Computed values

Within ωB97M-V/SMD//B3LYP-D4 with no outer waters, the aqueous equilibrium [Zn(H2O)6]²⁺ + C2H2N3⁻ ⇌ [Zn(C2H2N3)(H2O)5]⁺ + H2O (ligand, in any protonation state: 1,2,3-triazole) (remark: this method missed its lab check; the method's mean absolute error on like measurements is 8.1 log units) is found to have a log K for binding at 25 °C of 8.7 and a standard-state reaction Gibbs free energy (25 °C) of -49.4 kJ mol⁻¹.
the aqueous equilibrium [Cu(H2O)6]²⁺ + C3H5NO2S²⁻ ⇌ [Cu(C3H5NO2S)(H2O)3] + 3 H2O (ligand, in any protonation state: L-cysteinate) was studied in ωB97M-V/SMD//B3LYP-D4 with 12 explicit outer waters (remark: this method missed its lab check; the method's mean absolute error on like measurements is 1.8 log units), where its log K for binding at 25 °C equals 19.6 and its standard-state reaction Gibbs free energy (25 °C) equals -112.1 kJ mol⁻¹.
the reaction of [Au(H$_{2}$O)$_{2}$]⁺ with C$_{2}$H$_{8}$N$_{2}$ in water to give [Au(C$_{2}$H$_{9}$N$_{2}$)(OH)]⁺ and H$_{2}$O (ligand, in any protonation state: ethylenediamine) was studied in r2SCAN-D4/SMD//B3LYP-D4 with no outer waters (remark: the same calculation in ωB97M-V/SMD missed its lab check; the method's mean absolute error on like measurements is 8.8 log units), where its log K for binding at 25 °C equals 20.6.
Within ωB97M-V/C-PCM//B3LYP-D4 with no outer waters, the aqueous equilibrium [Fe(H2O)6]³⁺ + CH2N5⁻ ⇌ [Fe(CH3N5)(OH)(H2O)4]²⁺ + H2O (ligand, in any protonation state: 5-aminotetrazolate) (remark: the same calculation in ωB97M-V/SMD missed its lab check) is found to have a log K for binding at 25 °C of 26.7.